Calculated properties

Task: estimate the r2SCAN+U with HSE06's shift result for amorphous Al49Si34La17 oxynitride with 8% N (remark: a learned potential made the glass).
Answer: calculated band gap energy by the Tauc method 5.349 eV and index of refraction at 633 nm 1.734

Q: What does r2SCAN with HSE06's shift give for amorphous Ge37In12Te51 (remark: a learned potential made the glass; this method failed a lab check: Tauc gap, between like materials)?
A: The calculated band gap energy by the Tauc method is 0.405 eV.

Q: What does r2SCAN with HSE06's shift give for amorphous Sb₀.₄₈Te₀.₅₂ (remark: a learned potential made the glass; this method failed a lab check: Tauc gap, between like materials)?
A: The calculated band gap energy by the Tauc method is 0.583 eV.

Q: What does r2SCAN with HSE06's shift give for amorphous Ge₀.₂₈Sb₀.₃₁Te₀.₂₆Se₀.₁₅ (remark: a learned potential made the glass; this method failed a lab check: Tauc gap, between like materials)?
A: The calculated band gap energy by the Tauc method is 0.499 eV.

Task: estimate the r2SCAN+U with HSE06's shift result for amorphous SiLaAlOxNy (Si:La:Al = 79:11:10, O:N = 45:55) (remark: a learned potential made the glass).
Answer: calculated band gap energy by the Tauc method 4.811 eV and index of refraction at 633 nm 1.886

Q: What does r2SCAN with HSE06's shift give for amorphous In₀.₁₉Ge₀.₃Te₀.₃₆S₀.₁₅ (remark: a learned potential made the glass; this method failed a lab check: Tauc gap, between like materials)?
A: The calculated band gap energy by the Tauc method is 0.437 eV.

Task: estimate the r2SCAN with HSE06's shift result for amorphous Sb₀.₄₈Te₀.₃₅Se₀.₁₇ (remark: a learned potential made the glass; this method failed a lab check: Tauc gap, between like materials).
Answer: calculated band gap energy by the Tauc method 0.659 eV

Q: What does r2SCAN with HSE06's shift give for amorphous Ge₀.₃₂As₀.₁₃Te₀.₅₅ (remark: a learned potential made the glass; this method failed a lab check: Tauc gap, between like materials)?
A: The calculated band gap energy by the Tauc method is 0.554 eV.

Q: What does r2SCAN with HSE06's shift give for amorphous Ge₀.₄₇Te₀.₂₅Se₀.₂₈ (remark: a learned potential made the glass; this method failed a lab check: Tauc gap, between like materials)?
A: The calculated band gap energy by the Tauc method is 0.676 eV.

Task: estimate the r2SCAN with HSE06's shift result for amorphous Sb₀.₃₂S₀.₆₈.
Answer: calculated band gap energy by the Tauc method 1.863 eV and index of refraction at 1550 nm 2.592

Task: estimate the r2SCAN+U with HSE06's shift result for amorphous Si₀.₆₆La₀.₂₉P₀.₀₅O₁.₈₈ (remark: a learned potential made the glass).
Answer: calculated band gap energy by the Tauc method 6.438 eV and index of refraction at 633 nm 1.665

Q: What does r2SCAN with HSE06's shift give for amorphous As45Te55?
A: The calculated band gap energy by the Tauc method is 0.832 eV and the index of refraction at 1550 nm is 4.003.

Q: What does r2SCAN with HSE06's shift give for amorphous Sb₀.₁₄Te₀.₁₃Se₀.₆₄S₀.₀₉?
A: The calculated band gap energy by the Tauc method is 1.247 eV and the index of refraction at 1550 nm is 2.992.

Task: estimate the r2SCAN with HSE06's shift result for amorphous Ge₀.₁₁Sb₀.₅₁Te₀.₃₈ (remark: a learned potential made the glass; this method failed a lab check: Tauc gap, between like materials).
Answer: calculated band gap energy by the Tauc method 0.292 eV

Q: What does r2SCAN with HSE06's shift give for amorphous Sb₀.₁₆Te₀.₇Se₀.₁₄?
A: The calculated band gap energy by the Tauc method is 0.723 eV.